RbSbS₂ (001) (P1̄, #2), 11.5 Å slab by TM -> E_vac − E_VBM 4.60 eV
Cs₂SnCl₆ (101̄0) (P3̄m1, #164), 6.2 Å slab by GGA-PBEsol -> E_vac − E_VBM 6.25 eV
AuTlBr₄ (C2/m, #12), two-dimensional (2D) nanosheet, 4-layer slab by HISS+SOC -> E_vac − E_VBM 7.56 eV
Fr₂ThI₆ (101̄0) (P3̄m1, #164), 14.5 Å slab by r2SCAN+D3(BJ)-ATM -> E_vac − E_VBM 5.78 eV
MgCd₂Hg₂Te₅ (112̄0) (R3m, #160), 4.6 Å slab by r2SCAN meta-GGA -> E_vac − E_VBM 5.53 eV
In₂O₃ (112̄0) (R3̄, #148), 11.1 Å slab by DFT-LDA -> E_vac − E_VBM 6.97 eV; vs experimental value: In2O3 (Ia-3): ionisation energy = 8.15 eV
chalcopyrite CdSiSb₂ (110), 9.0 Å slab by GGA-PBEsol -> E_vac − E_VBM 4.67 eV
ordered MoSe₁.₅Te₀.₅ (P2/m, #10), two-dimensional (2D) nanosheet, 2-layer slab by EV93 -> E_vac − E_VBM 4.27 eV
Cs₂MoO₂S₂ (001) (C2/c, #15), 13.1 Å slab by SG4 -> E_vac − E_VBM 5.39 eV
GeO₂ (010) (Cc, #9), 13.4 Å slab by r2SCAN meta-GGA (remark: doubtful: the cells may differ in a second way, such as a distortion that only some of them made, so their differences needn't come from the stated change) -> E_vac − E_VBM 7.78 eV
RaF₂ (110) (Fm3̄m, #225), 6.7 Å slab by HSEsol -> E_vac − E_VBM 7.43 eV
ordered W₀.₅Mo₀.₅S₂ (Cmm2, #35), two-dimensional (2D) nanosheet, 2-layer slab by DFT-LDA -> E_vac − E_VBM 5.65 eV